CaDyN₂NbO₄Ti in P2₁, gap: HSE06, wavelength: 193, period: 100, width: 30, height: 150 by r2SCAN with the gap of HSE06, with independent particles => index of refraction of the film at 193 nm 2.16, optical constant k of the film at 193 nm 1.21
Ni2CrWO8 in Amm2, gap: G0W0, wavelength: 193, period: 100, width: 30, height: 150 by r2SCAN with the gap of VASP's G0W0@r2SCAN, with independent particles => index of refraction of the film at 193 nm 2.02, optical constant k of the film at 193 nm 1.01
wurtzite-derived Mg2SbN3 in Cmc21, gap: HSE06, wavelength: 193, period: 100, width: 30, height: 150 by r2SCAN with the gap of HSE06, with independent particles => index of refraction of the film at 193 nm 2.71, optical constant k of the film at 193 nm 0.96
NbO₅V in Pnma, gap: HSE06, wavelength: 193, period: 100, width: 30, height: 150 by r2SCAN with the gap of HSE06, with independent particles => index of refraction of the film at 193 nm 1.58, optical constant k of the film at 193 nm 1.35
In₃N₅SnZn in P2₁, gap: G0W0, wavelength: 193, period: 100, width: 30, height: 150 by r2SCAN+rVV10 with the gap of G0W0@r2SCAN, with independent particles => index of refraction of the film at 193 nm 2.14, optical constant k of the film at 193 nm 1.14
SrMg3SiN4 in P42/m, gap: HSE06, wavelength: 193, period: 100, width: 30, height: 150 by r2SCAN with the gap of HSE06, with independent particles => index of refraction of the film at 193 nm 2.30, optical constant k of the film at 193 nm 1.03
Ba₁₁FH₂₄KO₃OsRu₃ in Pm by r2SCAN with the gap of HSE06, with independent particles => index of refraction of the film at 193 nm 2.23
Fe₃Ni₆S₈ in R3m, gap: HSE06, wavelength: 193, period: 100, width: 30, height: 150 by r2SCAN, with independent particles => index of refraction of the film at 193 nm 1.99, optical constant k of the film at 193 nm 1.42
AgCu₂Se₃TaTe in Cm, gap: HSE06, wavelength: 193, period: 100, width: 30, height: 150 by r2SCAN with the gap of HSE06, with independent particles => index of refraction of the film at 193 nm 2.20, optical constant k of the film at 193 nm 1.31
Pb3MoO6 in Pnma, gap: G0W0, wavelength: 193, period: 100, width: 30, height: 150 by r2SCAN with the gap of G0W0@r2SCAN, with independent particles => index of refraction of the film at 193 nm 2.68, optical constant k of the film at 193 nm 0.98
Bi₅Ge₃O₃₀Pd₂Sb₅ in P312, gap: HSE06, wavelength: 193, period: 100, width: 30, height: 200 by r2SCAN+rVV10 with the gap of HSE06, with independent particles => index of refraction of the film at 193 nm 2.24, optical constant k of the film at 193 nm 1.19
CuTiO₃ (copper titanate) in P1̄, gap: HSE06, wavelength: 193, period: 100, width: 30, height: 150 by r2SCAN with the gap of HSE06, with independent particles => index of refraction of the film at 193 nm 2.45, optical constant k of the film at 193 nm 1.31
ZnSb2O4 in P42/mbc, gap: G0W0, wavelength: 193, period: 100, width: 30, height: 150 by r2SCAN+rVV10 with the gap of G0W0@r2SCAN, with independent particles => index of refraction of the film at 193 nm 2.37, optical constant k of the film at 193 nm 1.16
CuFe₂S₃ in Cmc2₁, gap: HSE06, wavelength: 193, period: 100, width: 30, height: 150 by r2SCAN, with independent particles => index of refraction of the film at 193 nm 2.08, optical constant k of the film at 193 nm 1.23
AsI₂Th₂ in R3̄m, gap: HSE06, wavelength: 193, period: 100, width: 30, height: 150 by r2SCAN, with independent particles => index of refraction of the film at 193 nm 2.17, optical constant k of the film at 193 nm 1.63